Simulation summary

Compound & Case & Theory & Remark & Adsorption energy before reaction (negative if bound) [eV] & ΔE$_{rxn}$ from the separated reactants to the separated products [eV] & pre-desorption reaction energy, from separated reactants to adsorbed products [eV] & Desorption energy of the volatile product [eV] \\
\hline
α-cristobalite SiO$_2$(101) with 4.9 single Si-OH groups per nm² & reaction O-SiH2(NEt2)* + H → O-SiH(NEt2)* + H2 (hydrogen abstraction by a radical; following O-H* + SiH2(NEt2)2 → O-SiH2(NEt2)* + HNEt2; the grafted Si is bonded to one O of the surface), 1.63 nm² surface cell & ωB97M-V//r2SCAN+rVV10 & not checked against measurements & 0.06 & -0.44 & -0.49 & 0.06 \\